crystal & symmetry & case & theory & remark & result \\
\hline
InMe3 adsorbed on chlorinated monoclinic HfO2(-111), with 2.3 terminal Cl and 6.9 bridging Cl per nm² & - & molecular adsorption, coverage 0.76 nm⁻² & r²SCAN+rVV10 & at best metastable, as a reacted form is lower in r2SCAN+rVV10 & q$_{ads}$ (Bader, net) -0.02 e; shift in the local vacuum level above the surface upon adsorption 0.21 eV \\
the reaction SiH2I2* → SiHI2* + H* on Si-terminated hexagonal MoSi2(10-11) & - & - & r²SCAN+rVV10//rev-vdW-DF2 & not checked against measurements; the surface itself rearranges; an adsorbate has partly split & energy change of the surface reaction, each species adsorbed on its own -1.42 eV \\
underdense amorphous InGaZnO$_{4}$ of density 5.24 g/cm³ & - & O atom (neighbours Ga at 1.85 Å (which has 4 O), Zn at 1.87 Å (3 O), Zn at 1.99 Å (4 O)), quenched structure 3, no defects, broadening of 1 eV, energy axis shifted so the ZnO peak matches experiment & r²SCAN with a full core hole & not checked against measurements; a learned potential made the glass & X-ray absorption cross-section σ at O K-edge peak 1 of 2 1.34 Mb; O K-edge absorption cross section at the 2nd of 2 peaks 0.60 Mb \\
gaseous VI & - & name: vanadium monoiodide & ωB97M-V//ωB97X-D3(BJ) & not checked against measurements; probably a little low, as the bonds to iodine come out too short & EA (vertical) 1.19 eV \\
anatase (titanium dioxide) & - & vacant Ti site (Va$_{\mathrm{Ti}}$), charge -1, spin 1/2, about Cs symmetry, nucleus: O with 1 O at 1.31 Å and 1 Ti at 2.04 Å, part of the defect and with the most spin & HSE06 & this charge is never the stable one; the state is in doubt; the sign means little, as η is near 1 & ¹⁷O quadrupolar coupling constant C$_{Q}$ 13.4 MHz; EFG asymmetry parameter η 0.99 \\
elementary step cyclo[C(CH$_{2}$CH$_{3}$)CH$_{2}$CH$_{2}$CH$_{2}$CHCH]* → cyclo[C(CH$_{2}$CH$_{3}$)CH$_{2}$CH$_{2}$CHCHCH]* + H* on the Ru(10$\bar{1}$1) surface & - & - & r²SCAN+rVV10//rev-vdW-DF2 & the same calculation in rev-vdW-DF2 missed its lab check & forward barrier E$_{a}$,fwd, referenced to the adsorbed reactant 0.09 eV \\
the gas-phase ion-pair formation e⁻ + AsMe2(SMe) → AsMe2⁺ + SMe⁻ + e⁻ & - & - & CCSD(T)//ωB97X-D3(BJ) & not checked against measurements & reaction threshold energy from thermochemistry at 0 K 8.67 eV \\
otherwise hydrogen-covered silicon (001)-(2×1) surface & - & reaction Ge2H6(g) → GeH3* + GeH3* (dissociative adsorption; GeH3 goes to the Si atom and GeH3 to the Sb atom) at the two atoms of one dimer (bare Si and bare Sb), cell cross-section 2.36 nm² parallel to the surface & rev-vdW-DF2//r²SCAN+rVV10 & r2SCAN+rVV10 missed its lab check on barriers; a lower path may exist; other bonds change too; the surface rearranged as it relaxed & activation energy from the start of the reaction path 0.49 eV; energy of the transition state above the separated reactants 0.16 eV; ΔE‡_rev 0.62 eV; energetic span of the reaction path (largest rise from any state to a later one) 0.49 eV \\
oxygen vacancy in amorphous Ga–Zn–O (Ga:Zn = 2:1) & - & sample #7 (168 atoms), Fermi level at the CBM, relative to ½O$_{2}$ & HSE06 (relaxed in HSE06) & a learned potential made the glass; not checked against measurements & defect formation energy at the lowest-energy site, q = 0 2.95 eV \\
platinum silicide & Pnma & vacant Pt site (Va$_{\mathrm{Pt}}$) & PBEsol + dilute-defect thermodynamics & not checked against measurements; the crystal distorts easily, so it may depend on the cell & low-T effective defect formation energy, E$_{f}$^eff, for the on-stoichiometry crystal 0.48 eV \\
rupture of the silicon–oxygen bond of the low-k organosilicate model compound Si(CH$_{3}$)$_{2}$(OH)-OSi(OH)$_{3}$ by the OH⁻ anion in an aqueous medium & - & 1 M etchant, 3 more waters treated explicitly, associative channel & ωB97M-V/SMD//B3LYP-D4 & this method missed its lab check; the change with temperature is unreliable & Gibbs energy of activation at 80 °C taken as the largest increase from the reactants or any preceding minimum 78.7 kJ/mol; log10 k (Eyring, per bond, k in s⁻¹, 80 °C, 1 M etchant) 1.2 \\
stepped Si(001)-(2×1) with rebonded SB steps, H-terminated except at the reaction site & - & reaction SiHCl3(g) → SiHCl2* + Cl* (dissociative adsorption) at the two atoms of the upper terrace's last dimer (bare Si and bare Si), cell cross-section 4.73 nm² parallel to the surface & rev-vdW-DF2//r²SCAN+rVV10 & not checked against measurements; a bare dimer is flat rather than buckled in some state & E$_{ads}$ before reaction (negative = bound) -0.32 eV; energy change on going from the separated reactants to the product -2.22 eV \\